Simulation summary

r2SCAN ΔSCF run on monoclinic ZrO2 [P21/c], (Ca_Zr–F_O) defect complex, charge -1, on the O site with 3 Zr at 2.05 to 2.16 Å, atom: O with 2 Zr at 1.96 to 2.07 Å and 1 Ca at 2.20 Å, 2.2 Å from the defect (remark: such values missed their lab check) finished: ΔEB(O 1s) relative to the same site in the perfect lattice = -0.60 eV, ΔEB(O 1s) relative to the perfect-crystal O site average = -0.82 eV, initial-state contribution to the O 1s core-level shift relative to the same site in the perfect crystal = -0.65 eV, final-state contribution to the O 1s core-level shift relative to the same site in the perfect crystal = 0.05 eV
DD-PBE0 on HSE06 geometries run on rutile TiO2 [P42/mnm], Mo_Ti defect, charge +1, spin 1/2, about Cs symmetry, nucleus: Ti with 6 O at 1.94 to 2.01 Å, 3.6 Å from the atom with the most spin, mean of 2 alike (remark: not checked against measurements; its structure isn't quite that of the measured centre) finished: ⁴⁷Ti QCC = -17.9 MHz
HSE06-D3(BJ)//r2SCAN+rVV10 with a ωB97M-V cluster correction run on β-Si3N4(0001) with 6.0 NH2 and 6.0 NH per nm², reaction N-GaEt2* + N2H4 → N-GaEt(NHNH2)* + C2H6 (co-reactant's ligand exchange; following N-H* + GaEt3 → N-GaEt2* + C2H6; the grafted Ga is bonded to one N and one NH2 of the surface), 1.50 nm² cell (remark: r2SCAN+rVV10 missed its lab check on barriers) finished: ΔE‡ relative to the adsorbed reactants = 1.89 eV, TS energy relative to isolated reactants = 1.35 eV, reverse activation barrier from an intermediate = 2.24 eV
ωB97M-V//ωB97X-D3(BJ) run on gas-phase dissociation LaPhCl2 → LaPhCl + Cl (remark: not checked against measurements) finished: bond dissociation energy (BDE) at 0 K = 5.42 eV
r2SCAN ΔSCF on r2SCAN+rVV10 geometries run on bare (010) surface of NiSi (space group Pnma, b < a and b < c), N atom (bonded to 2 C and Hf) of intact adsorbed HfCp(NMe2)3, areal coverage of 0.44 per square nanometer (remark: its lab check passed, but had no case like this; the thin slab distorts; the surface is metastable, as it has a lower form) finished: EB(N 1s) (EF = 0, calibrated to one experimental line) = 398.13 eV
RPBE run on GeTe [R3m], polar rhombohedral structure, in uniaxial strain normal to (11-20), lateral lattice held (remark: past the first instability in r2SCAN) finished: true stress at 24% tensile strain = 7.09 GPa, true stress at 27% tensile strain = 6.97 GPa, true stress at 30% tensile strain = 6.58 GPa
DFT (r2SCAN) run on amorphous In-Ga-Zn oxide (In:Ga:Zn = 3:2:1), O atom (bonded to 2 In and 1 Ga; 3.30 Å from the defect) at an O vacancy holding one H (charge -1; as H on metal; the missing O was bonded to 2 In and 1 Ga; nearest metals Ga at 1.9 Å, In at 2.3 Å, In at 2.3 Å, In at 3.3 Å and In at 3.5 Å) (remark: not checked against measurements; a learned potential made the glass; it may ionize in a larger cell; metals trap two of the electrons, and in HSE06 such forms are almost never as stable as charge +1; without the cell's charged background, about 0.2 eV higher per unit of positive charge; with the core hole its sign may differ) finished: initial-state ΔBE(O 1s) vs. the O mean in the defect-free film = -0.68 eV, initial-state O 1s core-level binding energy shift relative to the same atom in the defect-free structure = 0.24 eV
transition-state theory on RPBE with r2SCAN+rVV10's prefactor run on isolated Ti adatom on Ir(100) (remark: the same calculation in r2SCAN+rVV10 missed its lab check on barriers; the prefactor is assumed, and may be tenfold off) finished: kex per path, adatom ↔ surface atom (T = 25 °C) = 1.3e-11 s⁻¹, kex per path, adatom ↔ surface atom (T = 100 °C) = 6.5e-07 s⁻¹, kex per path, adatom ↔ surface atom (T = 250 °C) = 0.15 s⁻¹, kex per path, adatom ↔ surface atom (T = 400 °C) = 140 s⁻¹
HSE06 on r2SCAN geometries run on a-InGaZnO4 at a low density of 5.53 g/cm³, O atom (bonded to 1 In and 2 Ga; 3.04 Å from the defect) at an O vacancy with one H 2.7 Å away (charge -1; as H on metal; the missing O was bonded to 1 Ga and 2 Zn; the metals nearest to the vacant site are Ga at 1.4 Å, Zn at 1.8 Å, Ga at 2.9 Å, Zn at 3.4 Å and Ga at 3.7 Å) (remark: such values missed their lab check; a learned potential made the glass; metals trap two of the electrons, and in HSE06 such forms are almost never as stable as charge +1) finished: ¹⁷O NMR quadrupolar coupling parameter C_Q = 5.18 MHz
PBEsol ΔSCF on r2SCAN geometries run on cubic Y2O3 [Ia-3], (Si_Y–H_i) defect complex, charge +2, on the Y site with 6 O at 2.25 to 2.33 Å, atom: Y with 6 O at 2.22 to 2.45 Å and 1 H at 2.33 Å, 2.3 Å from the defect (remark: such values missed their lab check, which had only other elements) finished: ΔEB(Y 3d) relative to the same site in the perfect lattice = 0.73 eV, ΔEB(Y 3d) relative to the perfect-crystal Y site average = 0.70 eV
HSE06//r2SCAN+rVV10 run on H-passivated Si(110) (one H per top Si atom) in which 9.6 H/nm² have been swapped for I, removal of one surface atom as SiI(g), surface area of 1.25 nm² per cell (remark: not checked against measurements; a rebuilt layer, which a real surface needn't reach; an upper bound) finished: removal energy at the easiest site found, with any ligands taken from the surface = 4.42 eV
optB88-vdW//rev-vdW-DF2 run on the reaction CHCHCCHC* → CHCHCCC* + H* on Al/Cu-terminated η2-CuAl(001) (axes b < c < a) (remark: not checked against measurements) finished: reaction energy at infinite separation of the adsorbed species = 0.29 eV
r2SCAN+rVV10//rev-vdW-DF2 run on atomic F on PtSi(011), Si termination, axis convention b < a < c, precovered by 10.1 Si per nm², in-plane cell area 1.58 nm² (remark: the same calculation in rev-vdW-DF2 missed its lab check on clean surfaces) finished: adsorption energy E_ads (negative = bound) = -5.43 eV, adsorption energy penalty vs. the clean surface (positive = weaker binding) = 0.28 eV
hybrid DFT (HSE06) run on wurtzite GaN, Rh_Ga defect, charge 0, spin 1, about C3v symmetry, nucleus: Ga with 4 N at 1.94 to 1.96 Å, 3.22 Å from the atom with the most spin, mean of 3 alike (remark: the isotropic part lacks core polarization) finished: smallest-magnitude principal value of the ⁶⁹Ga hyperfine tensor = 16.0 MHz, gallium-69 hyperfine parameter along the principal axis of second-strongest coupling = 16.4 MHz, largest-magnitude principal value of the ⁶⁹Ga hyperfine tensor = 20.1 MHz
HSE06 ΔSCF on r2SCAN+rVV10 geometries run on α-cristobalite SiO2(101) with 4.9 single silanols per nm², C atom (in C8H19MoN2S; bonded to N and 3 C; one of 2 alike) of the adsorbed product of the step O-Mo(NtBu)2(NMe2)* + H2S → O-Mo(NtBu)2(SH)* + HNMe2 (earlier: Mo(NtBu)2(NMe2)2 binds at O-H and loses NMe2 as HNMe2), coverage 0.61 per nm² (remark: its lab check passed, but had no case like this; the product may have lower forms) finished: C 1s core ionization energy (relative to the vacuum level of the surface with no adsorbate, calibrated using one experimental peak) = 291.42 eV
r2SCAN on HSE06 geometries run on HfZrO4 [Pc], C on O's site next to Y on Zr's site, polar orthorhombic phase, Hf and Zr in alternate (001) planes, charge +2, spin 1/2, on the O site with 2 Hf and 2 Zr at a mean 2.19 Å, about C1 symmetry, nucleus: Hf with 6 O at 2.02 to 2.30 Å and 1 C at 2.26 Å, 2.26 Å from the atom with the most spin (remark: the isotropic part lacks core polarization) finished: isotropic component of the ¹⁷⁷Hf hyperfine tensor = 40.1 MHz, dipolar ¹⁷⁷Hf hyperfine coupling constant T (A∥ = a_iso + 2T) = 10.4 MHz
LAK ΔSCF on r2SCAN geometries run on amorphous In-Zn oxide (In:Zn = 1:3), nearest metal to an H on metal at an O vacancy holding two H (charge 0) (remark: not checked against measurements; a learned potential made the glass; some sites include a lasting rearrangement of the glass) finished: Zn 2p BE shift vs. the defect-free film's Zn mean (average of 11 Zn sites) = 0.14 eV, Zn 2p XPS binding-energy shift from the element's average in the defect-free film (lowest of 11 sites occupied by Zn) = -0.37 eV, Zn 2p core-level binding energy shift relative to the Zn average in the defect-free film (maximum over 11 sites where the atom is Zn) = 0.47 eV, 1σ spread of the Zn 2p core-level binding-energy shift over 11 sites where that atom is Zn = 0.22 eV
PBEsol on rescaled r2SCAN geometries (VASP) run on ScAl3 [Pm-3m], Ru_Sc at the (111) CTB, mirror-type twin boundary, with respect to the same species on its bulk site (remark: not checked against measurements; the reference site may not be converged; a lower structure may be missing) finished: site energy at 0.0 Å from the fault center with 12 Al neighbors = -0.049 eV, site energy at 2.3 Å from the fault center with 12 Al neighbors = -0.262 eV
DFT-PBEsol run on polar orthorhombic (Pca21) Hf0.5Zr0.5O2 with Mg on 6.25% of the cation sites and Ta on 12.5% of the cation sites, zero external stress, one Hf13Zr13Ta4Mg2O64 SQS supercell, one domain, index 1 for the long axis and 3 for the polar axis, pointing along P relative to fluorite (remark: not checked against measurements) finished: piezoelectric tensor component e33 = -1.46 C/m2, piezoelectric tensor component e31 = -1.93 C/m2, piezoelectric tensor component e32 = -1.62 C/m2, piezoelectric tensor component e15 = -0.26 C/m2, piezoelectric tensor component e24 = 0.70 C/m2
PBEsol on rescaled r2SCAN geometries run on Al2Pt [Fm-3m], free-standing (100) slab, 0.79 nm thick,, 5 atomic layers, symmetric Al termination (remark: this method missed its lab check on elements' work functions) finished: work function Φ = 3.85 eV
hybrid DFT (HSE06) run on zinc-blende SiC, Mo_Si defect, 3C polytype, charge 0, spin 1, about Td symmetry, nucleus: Si with 4 C at 1.89 Å, 4.36 Å from the atom with the most spin, mean of 6 alike (remark: the isotropic part lacks core polarization) finished: ²⁹Si HFC Axx (principal value of smallest magnitude) = -0.65 MHz, ²⁹Si principal hyperfine coupling constant (intermediate in magnitude) = -0.65 MHz, ²⁹Si principal hyperfine coupling constant of largest magnitude = -1.21 MHz
DFT (r2SCAN) run on amorphous Ga-Zn mixed oxide with a molar Ga-to-Zn ratio of 1:5, O atom (bonded to 1 Ga and 3 Zn; 2.71 Å from the defect) at an O vacancy holding one H (charge +1; as H on metal; the missing O was bonded to 1 Ga and 2 Zn; nearest metals Zn at 1.7 Å, Zn at 1.9 Å, Ga at 2.4 Å, Zn at 2.8 Å and Zn at 2.8 Å) (remark: not checked against measurements; a learned potential made the glass; without the cell's charged background, about 0.2 eV higher per unit of positive charge; with the core hole its sign may differ) finished: initial-state ΔBE(O 1s) vs. the O mean in the defect-free film = 0.11 eV, initial-state O 1s core-level binding energy shift relative to the same atom in the defect-free structure = 0.28 eV
r2SCAN with half a core hole run on amorphous In-Ga oxide (In:Ga = 1:2), O atom (neighbours Ga at 1.83 Å (which has 4 O), Ga at 1.86 Å (4 O), In at 2.17 Å (5 O); 2.64 Å from the defect) at an O vacancy (charge 0; the missing O was bonded to 2 In and 2 Ga; nearest metals Ga at 1.5 Å, In at 1.8 Å, In at 2.2 Å, Ga at 2.5 Å and Ga at 3.7 Å), 1 eV broadening, energy scale calibrated to ZnO's measured peak (remark: such values missed their lab check; a learned potential made the glass) finished: O K-edge onset energy (σ = 0.25 Mb) = 532.47 eV, O K-edge XAS centroid (528–548 eV) = 538.73 eV, O K-edge XAS peak position (1st of 4 peaks) = 533.9 eV, O K-edge absorption peak energy (2nd of 4 peaks) = 535.7 eV, hν at O K-edge XAS peak 3 of 4 = 537.8 eV, oxygen K-edge absorption peak energy (4th of 4 peaks) = 539.8 eV
HSE06 on r2SCAN geometries run on amorphous In-Zn oxide (In:Zn = 1:5), Zn atom (bonded to 4 O; 3.72 Å from the defect) at an O vacancy (charge 0; the missing O was bonded to 2 In and 2 Zn; nearest metals In at 1.2 Å, Zn at 2.0 Å, In at 2.5 Å, Zn at 2.7 Å and Zn at 3.6 Å) (remark: such values missed their lab check; a learned potential made the glass) finished: QCC C_Q for Zn-67 = 8.9 MHz
r2SCAN+rVV10//rev-vdW-DF2 run on CH2NCH adsorbed on Si-terminated IrSi(011) (axes b < a < c) precovered with 7.6 Si per nm², 1.57 nm² cell (remark: the same calculation in rev-vdW-DF2 missed its lab check on clean surfaces) finished: E_form (ref. CH4(g), NH3(g), H2(g)) = 1.63 eV, adsorption energy penalty vs. the clean surface (positive = weaker binding) = -1.16 eV
ωB97M-V//ωB97X-D3(BJ) run on product adduct in the gas-phase ligand-exchange reaction of ZrH3F with SiH4 to give ZrH4 and SiH3F, spin singlet (remark: not checked against measurements) finished: H(298 K) − ΣH(free reactants, 298 K) = 63.9 kJ mol⁻¹
RPBE on r2SCAN geometries run on AlRh [Pm-3m], yttrium diffusing by the vacancy mechanism, substitutional on the Rh site, paired with a Rh vacancy, chemical potentials limited by the elemental phases or spontaneous vacancy formation, competing compounds neglected (remark: the same calculation in r2SCAN missed its lab check; may not be converged with the cell's size; an upper bound; diffusion in real samples may be far faster) finished: activation energy for diffusion including vacancy formation in the rhodium-rich limit = 4.58 eV, activation energy for diffusion including vacancy formation in the aluminum-rich limit = 2.99 eV
hybrid DFT (HSE06) run on amorphous SiO2 capped with amorphous Al2O3, Al atom (bonded to 3 O at 1.79 to 1.89 Å and 1 Al at 2.73 Å; 1.5 Å from the defect's centre; 2.1 Å into the amorphous Al2O3 from the interface) at an O vacancy (charge 0; 2.6 Å into the amorphous Al2O3 from the interface) in a stack (remark: one small model of the interface) finished: aluminum partial atomic charge (IAO scheme, ground state) = 0.89 e
PBEsol ΔSCF on r2SCAN+rVV10 geometries run on clean C54 TiSi2(001) surface, C atom (bonded to 3 H and N; one of 8 alike) of intact adsorbed Ti(NMe2)4, areal coverage of 0.64 per square nanometer (remark: its lab check passed, but had no case like this; the thin slab distorts; the surface is metastable, as it has a lower form; partly dissociated, with a bond stretched by over 18%) finished: EB(C 1s) (EF = 0, calibrated to one experimental line) = 285.43 eV
LAK on r2SCAN geometries run on a-In–Ga–Zn–O with cation ratio In:Ga:Zn = 10:1:1, O atom (bonded to 3 In at 2.07 to 2.10 Å), defect-free quenched configuration #5 (remark: such values missed their lab check; a learned potential made the glass) finished: ¹⁷O NMR quadrupolar coupling parameter C_Q = 5.12 MHz
PBEsol on r2SCAN geometries run on RhSi [Pnma], Na on Si's site (remark: not checked against measurements) finished: defect formation energy of dissolved Na, chemical potentials fixed by bulk Na and bulk Si = 3.60 eV
r2SCAN on HSE06 geometries run on h-BN [P63/mmc], Be on B's site next to a vacancy of N, at the measured lattice, charge +1, spin 1/2, about Cs symmetry, nucleus: B with 3 N at 1.43 to 1.48 Å, 2.38 Å from the atom with the most spin, mean of 2 alike (remark: this charge is never the stable one) finished: boron-11 quadrupole coupling constant (QCC) = 3.60 MHz, local spin population from Voronoi analysis = 0.011 electrons